First-principles data

C20H16 (P-1, #2) was studied in r2SCAN+rVV10, where its mean electron mass equals 16.00 m_e.
RbAg3Te2 (C2/m, #12) was studied in r2SCAN+rVV10, where its distance to the next valence band equals 0.12 eV.